ruthenium dinitride (Pnnm, no. 58), +4.5% strain along [001], no Poisson relaxation | DFT (PBEsol) (remark: doubtful: the average over energy may be far from the value at the Fermi level itself, and can even change the other way) | density of electronic states g(E) within roughly 0.2 eV on either side of the Fermi level 0.476 states/eV per atom
Mo3Nb5 (P4/mmm, no. 123), (100)-plane biaxial strain: -2% | DFT (r2SCAN) | density of electronic states g(E) within roughly 0.2 eV on either side of the Fermi level 0.732 states/eV per atom | energy relative to the unstrained structure 18.02 meV/atom | average in-plane stress (σxx + σyy)/2 (tensile > 0) -8.505 GPa
CaZrIr2 (P4/mmm) | AM05 (remark: doubtful) | density of electronic states g(E) within roughly 0.2 eV on either side of the Fermi level 0.378 states/eV per atom | mean Fermi speed 5.321 10⁵ m/s
diamond-cubic Ge (Fd-3m) | vdW-DF-cx | density of electronic states g(E) within roughly 0.2 eV on either side of the Fermi level 0.018 states/eV per atom
ZnCoZr (Cmcm, no. 63), +1.6% strain applied along the [001] axis | HISS | density of electronic states g(E) within roughly 0.2 eV on either side of the Fermi level 0.396 states/eV per atom | energy relative to the unstrained structure 2.116 meV/atom | tension-positive uniaxial stress 2.738 GPa
In4PtIrSr2 (Amm2, no. 38) | DFT (PBEsol) | density of electronic states g(E) within roughly 0.2 eV on either side of the Fermi level 0.438 states/eV per atom | G_VRH 30.57 GPa | Young's modulus E in the Hill approximation 78.98 GPa | polycrystalline Poisson's ratio ν (Hill average) 0.292 | polycrystalline P-wave velocity 3.404 km s⁻¹ | vt (polycrystal) 1.846 km s⁻¹
Fe3As2 (P-3m1, no. 164), same cell size and shape as Ru3As2 | DFT (LDA) | density of electronic states g(E) within roughly 0.2 eV on either side of the Fermi level 1.295 states/eV per atom | spin polarisation near the Fermi level -40.18 % | largest atomic spin magnetic moment 1.818 μ_B
Lu4S (R-3m, no. 166) | r2SCAN+SOC | density of electronic states g(E) within roughly 0.2 eV on either side of the Fermi level 1.020 states/eV per atom
AgNb5 (Cmmm, no. 65) | DFT (PBEsol) | density of electronic states g(E) within roughly 0.2 eV on either side of the Fermi level 0.951 states/eV per atom
CuAgIrTi (F-43m, no. 216) | rMS-RPBEl | density of electronic states g(E) within roughly 0.2 eV on either side of the Fermi level 0.606 states/eV per atom | mean Fermi speed 4.361 10⁵ m/s
ε-SnCu3 (Pmmn, no. 59), (010)-plane biaxial strain: -2.4% | DFT (PBEsol) | density of electronic states g(E) within roughly 0.2 eV on either side of the Fermi level 0.250 states/eV per atom | energy relative to the unstrained structure 8.312 meV/atom | average in-plane stress (σxx + σyy)/2 (tensile > 0) -4.246 GPa
Ta2GaC MAX phase (P63/mmc), +2.4% uniaxial strain along [1-100] | DFT (PBEsol) | density of electronic states g(E) within roughly 0.2 eV on either side of the Fermi level 0.401 states/eV per atom | energy relative to the unstrained structure 6.327 meV/atom | tension-positive uniaxial stress 6.146 GPa
ordered Sn0.4Si0.1Ge0.5 (Imm2, no. 44), (010)-plane biaxial strain: -3% | hybrid DFT (HSE06) | density of electronic states g(E) within roughly 0.2 eV on either side of the Fermi level 0.043 states/eV per atom | energy relative to the unstrained structure 20.89 meV/atom | average in-plane stress (σxx + σyy)/2 (tensile > 0) -4.054 GPa
Mg3GaO (Pm-3m) | DFT (PBEsol) | density of electronic states g(E) within roughly 0.2 eV on either side of the Fermi level 0.291 states/eV per atom | G_VRH 41.64 GPa | Young's modulus E in the Hill approximation 104.8 GPa | C11 103.6 GPa | C12 56.75 GPa | C44 61.16 GPa
HgRu2V (Fm-3m, no. 225), 10 GPa | HISS+SOC | density of electronic states g(E) within roughly 0.2 eV on either side of the Fermi level 0.873 states/eV per atom | mean Fermi speed 3.079 10⁵ m/s
CoGeN2 (P63/mmc, no. 194) | WC | density of electronic states g(E) within roughly 0.2 eV on either side of the Fermi level 0.812 states/eV per atom
InFe (Pm-3m, no. 221) | hybrid DFT (HSE06) | density of electronic states g(E) within roughly 0.2 eV on either side of the Fermi level 0.785 states/eV per atom | spin polarisation near the Fermi level -65.24 % | largest atomic spin magnetic moment 3.002 μ_B
In2Zn2NiPdTi2 (P-4m2, no. 115) | BEEF-vdW | density of electronic states g(E) within roughly 0.2 eV on either side of the Fermi level 0.572 states/eV per atom
Ti2ZrC (Cmmm, no. 65) | DFT (LDA) | density of electronic states g(E) within roughly 0.2 eV on either side of the Fermi level 0.906 states/eV per atom | mean Fermi speed 2.817 10⁵ m/s
NiTaB (Cmcm, no. 63) | r2SCAN+rVV10 | density of electronic states g(E) within roughly 0.2 eV on either side of the Fermi level 0.320 states/eV per atom
orthorhombic IrV | DFT (LDA) | density of electronic states g(E) within roughly 0.2 eV on either side of the Fermi level 0.662 states/eV per atom | mean Fermi speed 2.915 10⁵ m/s
La3MgN (P4/mmm) | DFT (LDA) | density of electronic states g(E) within roughly 0.2 eV on either side of the Fermi level 0.864 states/eV per atom
SnSi3 (Cmcm), -1% biaxial strain in the (001) plane | DFT (r2SCAN) | density of electronic states g(E) within roughly 0.2 eV on either side of the Fermi level 0.092 states/eV per atom | energy relative to the unstrained structure 2.278 meV/atom | average in-plane stress (σxx + σyy)/2 (tensile > 0) -1.649 GPa
GaZrHf (P4/nmm, no. 129) | DFT (r2SCAN) | density of electronic states g(E) within roughly 0.2 eV on either side of the Fermi level 0.855 states/eV per atom